| crystal | symmetry | method | result |
|---|---|---|---|
| orthorhombic PuSI | #59 | r²SCAN+rVV10 shifted to the HSE06 gap | long-wavelength refractive index 2.25; clamped-ion dielectric permittivity ε(∞) 5.06; refractive index n (λ = 589 nm) 2.54; long-wavelength birefringence 0.216; refractive-index anisotropy at 589 nm 0.503; energy at which direct absorption first reaches 1 per micrometre 2.35 eV |
| rhombohedral Zn2FeAl3O8 | #166 | r²SCAN+U shifted to the HSE06 gap | long-wavelength refractive index 1.86; clamped-ion dielectric permittivity ε(∞) 3.45; refractive index n (λ = 589 nm) 1.89; long-wavelength birefringence 0.066; refractive-index anisotropy at 589 nm 0.075; constringence 33 |
| rhombohedral Ni2CoTeO6 | #146 | r²SCAN+U shifted to the HSE06 gap | long-wavelength refractive index 2.06; clamped-ion dielectric permittivity ε(∞) 4.25; refractive index n (λ = 589 nm) 2.12; long-wavelength birefringence 0.010; refractive-index anisotropy at 589 nm 0.008; constringence 25 |
| GdVO4 | I41/a | r²SCAN shifted to the HSE06 gap | long-wavelength refractive index 2.18; clamped-ion dielectric permittivity ε(∞) 4.76; refractive index n (λ = 589 nm) 2.25; long-wavelength birefringence 0.101; refractive-index anisotropy at 589 nm 0.113; constringence 25 |
| monoclinic Ba2LaMoO6 | #12 | r²SCAN+U shifted to the HSE06 gap | long-wavelength refractive index 2.20; clamped-ion dielectric permittivity ε(∞) 4.83; refractive index n (λ = 589 nm) 2.27; long-wavelength birefringence 0.059; refractive-index anisotropy at 589 nm 0.057; energy at which direct absorption first reaches 1 per micrometre 3.09 eV |
| orthorhombic U2O2Cl5 | #65 | r²SCAN+U shifted to the HSE06 gap | long-wavelength refractive index 2.40; clamped-ion dielectric permittivity ε(∞) 5.74; refractive index n (λ = 589 nm) 1.35; long-wavelength birefringence 1.204; refractive-index anisotropy at 589 nm 1.921; energy at which direct absorption first reaches 1 per micrometre 1.35 eV |
| orthorhombic ordered LiI0.25Cl0.75 | #31 | r²SCAN shifted to the HSE06 gap | long-wavelength refractive index 1.66; clamped-ion dielectric permittivity ε(∞) 2.77; refractive index n (λ = 589 nm) 1.69; long-wavelength birefringence 0.012; refractive-index anisotropy at 589 nm 0.013; constringence 39 |
| Ag2MnCl6 | R-3 | r²SCAN+U+rVV10 shifted to the HSE06 gap | long-wavelength refractive index 2.46; clamped-ion dielectric permittivity ε(∞) 6.03; refractive index n (λ = 589 nm) 3.09; long-wavelength birefringence 0.144; refractive-index anisotropy at 589 nm 0.081; energy at which direct absorption first reaches 1 per micrometre 1.59 eV |
| monoclinic CsKCN2 | #8 | r²SCAN shifted to the HSE06 gap | long-wavelength refractive index 1.73; clamped-ion dielectric permittivity ε(∞) 3.00; refractive index n (λ = 589 nm) 1.77; long-wavelength birefringence 0.370; refractive-index anisotropy at 589 nm 0.413; constringence 27 |
| tetragonal Fr2NpO4 | #139 | r²SCAN shifted to the HSE06 gap | long-wavelength refractive index 1.97; clamped-ion dielectric permittivity ε(∞) 3.88; refractive index n (λ = 589 nm) 2.03; long-wavelength birefringence 0.000; refractive-index anisotropy at 589 nm 0.028; constringence 23 |
| Na2AuBi | Cmcm | r²SCAN+rVV10 shifted to the HSE06 gap | long-wavelength refractive index 4.32; clamped-ion dielectric permittivity ε(∞) 18.6; refractive index n (λ = 589 nm) 3.25; long-wavelength birefringence 2.142; refractive-index anisotropy at 589 nm 1.137; energy at which direct absorption first reaches 1 per micrometre 0.82 eV |
| LiCoPO4 | C2/c | r²SCAN+U shifted to the HSE06 gap | long-wavelength refractive index 1.72; clamped-ion dielectric permittivity ε(∞) 2.97; refractive index n (λ = 589 nm) 1.74; long-wavelength birefringence 0.035; refractive-index anisotropy at 589 nm 0.039; constringence 59 |
| monoclinic ReOF4 | #15 | r²SCAN+rVV10 shifted to the HSE06 gap | long-wavelength refractive index 1.72; clamped-ion dielectric permittivity ε(∞) 2.94; refractive index n (λ = 589 nm) 1.74; long-wavelength birefringence 0.082; refractive-index anisotropy at 589 nm 0.087; constringence 36 |
| monoclinic SrCu2(TeO3)2Cl2 | #4 | r²SCAN shifted to the HSE06 gap | long-wavelength refractive index 1.94; clamped-ion dielectric permittivity ε(∞) 3.77; refractive index n (λ = 589 nm) 1.99; long-wavelength birefringence 0.028; refractive-index anisotropy at 589 nm 0.035; constringence 23 |
| Hg3AsI3 | Pm | r²SCAN+rVV10 shifted to the HSE06 gap | long-wavelength refractive index 2.84; clamped-ion dielectric permittivity ε(∞) 8.06; refractive index n (λ = 589 nm) 3.04; long-wavelength birefringence 0.299; refractive-index anisotropy at 589 nm 0.155; energy at which direct absorption first reaches 1 per micrometre 1.09 eV |
| monoclinic SrLa2Br8 | #12 | r²SCAN+rVV10 shifted to the HSE06 gap | long-wavelength refractive index 1.93; clamped-ion dielectric permittivity ε(∞) 3.73; refractive index n (λ = 589 nm) 1.98; long-wavelength birefringence 0.086; refractive-index anisotropy at 589 nm 0.095; constringence 27 |
| orthorhombic SrAl2S4 | #66 | r²SCAN shifted to the HSE06 gap | long-wavelength refractive index 2.07; clamped-ion dielectric permittivity ε(∞) 4.31; refractive index n (λ = 589 nm) 2.13; long-wavelength birefringence 0.060; refractive-index anisotropy at 589 nm 0.066; constringence 27 |
| CoPtCl6 | C2/c | r²SCAN+U+rVV10 shifted to the HSE06 gap | long-wavelength refractive index 2.14; clamped-ion dielectric permittivity ε(∞) 4.57; refractive index n (λ = 589 nm) 2.25; long-wavelength birefringence 0.057; refractive-index anisotropy at 589 nm 0.068; constringence 12 |
| triclinic C20H16N14Ni | #2 | r²SCAN+rVV10 shifted to the HSE06 gap | long-wavelength refractive index 1.76; clamped-ion dielectric permittivity ε(∞) 3.10; refractive index n (λ = 589 nm) 1.80; long-wavelength birefringence 0.110; refractive-index anisotropy at 589 nm 0.113; constringence 30 |
| tetragonal Sr2ZnO2IBr | #107 | r²SCAN+rVV10 shifted to the HSE06 gap | long-wavelength refractive index 1.98; clamped-ion dielectric permittivity ε(∞) 3.93; refractive index n (λ = 589 nm) 2.03; long-wavelength birefringence 0.030; refractive-index anisotropy at 589 nm 0.037; constringence 30 |
| C24H20AlCl4P | I-4 | r²SCAN+rVV10 shifted to the HSE06 gap | long-wavelength refractive index 1.78; clamped-ion dielectric permittivity ε(∞) 3.18; refractive index n (λ = 589 nm) 1.83; long-wavelength birefringence 0.072; refractive-index anisotropy at 589 nm 0.081; constringence 24 |
| trigonal TlCr3O8 | #147 | r²SCAN+U shifted to the HSE06 gap | long-wavelength refractive index 2.23; clamped-ion dielectric permittivity ε(∞) 4.96; refractive index n (λ = 589 nm) 2.36; long-wavelength birefringence 0.025; refractive-index anisotropy at 589 nm 0.060; constringence 11 |
| monoclinic TlAgZrSeS2 | #11 | r²SCAN shifted to the HSE06 gap | long-wavelength refractive index 2.88; clamped-ion dielectric permittivity ε(∞) 8.32; refractive index n (λ = 589 nm) 3.36; long-wavelength birefringence 0.308; refractive-index anisotropy at 589 nm 0.536; energy at which direct absorption first reaches 1 per micrometre 1.93 eV |
| trigonal LaFeN2 | #152 | r²SCAN shifted to the HSE06 gap | long-wavelength refractive index 3.05; clamped-ion dielectric permittivity ε(∞) 9.32; refractive index n (λ = 589 nm) 3.52; long-wavelength birefringence 0.105; refractive-index anisotropy at 589 nm 0.183; energy at which direct absorption first reaches 1 per micrometre 2.73 eV |
| tetragonal K3InBr4 | #139 | r²SCAN+rVV10 shifted to the HSE06 gap | long-wavelength refractive index 1.85; clamped-ion dielectric permittivity ε(∞) 3.43; refractive index n (λ = 589 nm) 1.95; long-wavelength birefringence 0.073; refractive-index anisotropy at 589 nm 0.129; constringence 9.4 |
| orthorhombic Y2ZrO5 | #62 | r²SCAN shifted to the HSE06 gap | long-wavelength refractive index 2.09; clamped-ion dielectric permittivity ε(∞) 4.35; refractive index n (λ = 589 nm) 2.12; long-wavelength birefringence 0.048; refractive-index anisotropy at 589 nm 0.051; constringence 44 |
| C15H16BrNO5 | P-1 | r²SCAN+rVV10 shifted to the HSE06 gap | long-wavelength refractive index 1.71; clamped-ion dielectric permittivity ε(∞) 2.92; refractive index n (λ = 589 nm) 1.75; long-wavelength birefringence 0.241; refractive-index anisotropy at 589 nm 0.276; constringence 27 |
| monoclinic CsPbPdCl6 | #5 | r²SCAN+rVV10 shifted to the HSE06 gap | long-wavelength refractive index 1.93; clamped-ion dielectric permittivity ε(∞) 3.73; refractive index n (λ = 589 nm) 2.07; long-wavelength birefringence 0.060; refractive-index anisotropy at 589 nm 0.040; energy at which direct absorption first reaches 1 per micrometre 2.45 eV |
| cubic CaPo | #225 | r²SCAN shifted to the HSE06 gap+SOC | long-wavelength refractive index 2.75; clamped-ion dielectric permittivity ε(∞) 7.56; refractive index n (λ = 589 nm) 3.37; energy at which direct absorption first reaches 1 per micrometre 1.83 eV; calculated onset–gap separation (E_onset − E_gap) 0.55 eV; energy at which direct absorption first reaches 10 per micrometre 2.33 eV |
| orthorhombic CsScCl4 | #60 | r²SCAN+rVV10 shifted to the HSE06 gap | long-wavelength refractive index 1.63; clamped-ion dielectric permittivity ε(∞) 2.65; refractive index n (λ = 589 nm) 1.65; long-wavelength birefringence 0.022; refractive-index anisotropy at 589 nm 0.025; constringence 35 |
| triclinic C34H42Cl2N2 | #2 | r²SCAN+rVV10 shifted to the HSE06 gap | long-wavelength refractive index 1.70; clamped-ion dielectric permittivity ε(∞) 2.90; refractive index n (λ = 589 nm) 1.73; long-wavelength birefringence 0.183; refractive-index anisotropy at 589 nm 0.206; constringence 37 |
| rhombohedral Eu2(SO4)3 | #167 | r²SCAN shifted to the HSE06 gap | long-wavelength refractive index 1.57; clamped-ion dielectric permittivity ε(∞) 2.48; refractive index n (λ = 589 nm) 1.63; long-wavelength birefringence 0.028; refractive-index anisotropy at 589 nm 0.049; constringence 8.7 |